Simulation summary

1. bare Co(0001) substrate, ordered monolayer of the amine C18H39N (R-NH2 → RNH2*, R = octadecyl), 4.76 molecules per nm², 1 per cell: BEEF-vdW on rev-vdW-DF2 geometries (remark: not checked against measurements; uncertain by about 0.2 μB) change in the ferromagnetic slab's spin moment on coating -0.3 μB per molecule